Computed values

When a surface O atom (bonded to 3 La, and to Al of the adsorbate; 0.3 Å below the adsorbate-free surface's top heavy atom; one of 2 alike) beside the adsorbed product of the step O-H* + O-AlMe(OiPr)* → (O)2Al(OiPr)* + CH4 (earlier: AlMe2(OiPr) monomer binds at O-H and loses Me as CH4) on hydroxylated hexagonal La2O3(0001) (10.0 OH/nm²) (adsorbed at a surface density of 0.83 × 10¹⁴ per cm²) is calculated with r²SCAN on r²SCAN+rVV10 geometries (remark: one of several forms of this termination; the surface is metastable, as it has a lower form; the product may have lower forms), the Bader atomic charge q(O) in the electronic ground state is -1.51 e and the highest minus lowest initial-state O 1s core-level shift (CLS) among like atoms is 0.10 eV.

We ran r²SCAN on r²SCAN+rVV10 geometries on a surface O atom (bonded to 3 Zr, and to W of the adsorbate; 0.8 Å below the adsorbate-free surface's top heavy atom) beside intact adsorbed WF6 on monoclinic ZrO2(-111) hydroxylated to 4.5 bridged OH groups/nm² (adsorbed at a surface density of 0.75 × 10¹⁴ per cm²) (remark: a bond of the surface opens) and found that its Bader atomic charge q(O) in the electronic ground state is -1.23 e and its Bader atomic charge q(O) in the core-hole final state, hole charge counted is -0.79 e.

We ran r2SCAN on Ge on Y's site next to a vacancy of O in cubic Y2O3 (Ia-3) (charge -3, on the Y site with 6 O at 2.25 to 2.33 Å, atom: O with 1 Ge at 1.94 Å and 3 Y at 2.20 to 2.30 Å, 1.9 Å from the defect) and found that its ground-state q_Bader(O) is -1.38 e and its Δq_Bader(O) relative to the pristine bulk is 0.09 e.

When a surface O atom (bonded to H and 2 Hf; donating an H bond to F; 0.2 Å below the adsorbate-free surface's top heavy atom) beside reacted F2 (split into 2 × F (on Hf)) on monoclinic HfO2(001) hydroxylated to 7.6 bridged OH groups/nm² (adsorbed at a surface density of 0.95 × 10¹⁴ per cm²) is calculated with r²SCAN on r²SCAN+rVV10 geometries (remark: other products may be lower), the Bader atomic charge q(O) in the electronic ground state is -1.32 e and the Bader atomic charge q(O) in the core-hole final state, hole charge counted is -0.87 e.

We ran r²SCAN on r²SCAN+rVV10 geometries on a surface O atom (bonded to 2 H and 3 Mg; donating 2 H bonds to O; 0.3 Å above the adsorbate-free surface's top heavy atom) beside reacted WF6 (split into F5OW (with O from the slab, with no bond to the surface) and F (on Mg)) on hydroxylated (111) surface of MgO with a bridging OH coverage of 13.1 nm⁻² (adsorbed at a surface density of 1.09 × 10¹⁴ per cm²) (remark: other products may be lower) and found that its Bader atomic charge q(O) in the electronic ground state is -1.47 e and its Bader atomic charge q(O) in the core-hole final state, hole charge counted is -0.93 e.